Calculated properties

polar orthorhombic (Pca21) ZrO$_2$ with Ga on 3.12% of the cation sites and F on 1.56% of the anion sites, fully relaxed, single Zr$_{31}$GaO$_{63}$F SQS / r²SCAN+rVV10 (remark: not checked against measurements) / mean high-frequency relative permittivity 5.00